Simulation summary

amorphous SiO2 surface at a coverage of 4.1 OH per nm², O atom (in a molecule with no bond to the surface; bonded to H and Si; accepting an H bond from O, donating an H bond to O) of intact adsorbed SiMe3(OH), coverage 0.69 per nm² by r²SCAN+rVV10 (remark: one small patch, and a learned potential made the glass; the surface is metastable, as it has a lower form) -> bond length O-H 0.97 Å, bond length O-Si 1.68 Å, hydrogen-bond length from H to its acceptor (accepted from O) 1.60 Å, hydrogen-bond length from H to its acceptor (donated to O) 1.87 Å, height above the adsorbate-free surface's top heavy atom -0.6 Å